{"compound": "FeRuCuAl3", "space_group": "I4/mmm, No. 139", "method": "r2SCAN meta-GGA", "average volume per atom [Å³/atom]": 12.6}
{"compound": "GaAlBAs3", "space_group": "Imm2, No. 44", "method": "r2SCAN meta-GGA", "ΔH_f [eV/atom]": -0.22}
{"compound": "Y2Ga2Se", "space_group": "C2/m, No. 12", "method": "DFT-LDA", "DOS near E_F (about ±0.4 eV) [states/eV per atom]": 0.257}
{"compound": "Hf2VIrO8", "space_group": "Cmm2, No. 35", "method": "r2SCAN meta-GGA", "D_calc [g/cm^3]": 8.886, "mean NN distance [Å]": 1.943, "lattice parameter along the a axis [Å]": 6.639, "unit cell dimension b [Å]": 6.687, "lattice constant c [Å]": 6.131, "average V-site bond length (6 nearest neighbors) [Å]": 1.905}
{"compound": "Mo2NiAl3", "space_group": "R-3m, No. 166", "method": "r2SCAN meta-GGA", "average volume per atom [Å³/atom]": 13.7}
{"compound": "InAl4Sb5", "space_group": "I-4m2", "method": "r2SCAN meta-GGA", "ΔH_f [eV/atom]": -0.26}
{"compound": "HfRuVSi2", "space_group": "I-4m2", "method": "MACE-MPA-0 (machine-learned potential)", "elastic constant C44 [GPa]": 69.90, "VRH Poisson's ratio": 0.375, "isotropic aggregate V_P [km s⁻¹]": 5.437, "polycrystalline transverse sound velocity [km s⁻¹]": 2.429, "θ_D from elastic constants [K]": 329.2}
{"compound": "Ru5Al", "space_group": "P-62m", "system": "on the lattice of Cu5Al", "method": "r2SCAN meta-GGA", "electron-phonon resistivity at 300 K [uOhm cm]": 30.9}